Task: estimate the r2SCAN-D4//ωB97X-D3(BJ) result for the gas-phase ion-pair formation e⁻ + MnCp(CO)2(CNMe) → Mn(CO)2(CNMe)⁺ + Cp⁻ + e⁻ (CNMe: methyl isocyanide) (remark: not checked against measurements; the double hybrid and the other functionals disagree).
Answer: thermochemical reaction threshold ΔE(0 K) 9.16 eV

Q: What does ωB97M-V//ωB97X-D3(BJ) give for the gas-phase ion-pair formation e⁻ + Ir(NMe2)2 → Ir(NMe2)⁻ + NMe2⁺ (rearranged) + e⁻ (remark: not checked against measurements)?
A: The thermochemical reaction threshold ΔE(0 K) is 8.22 eV.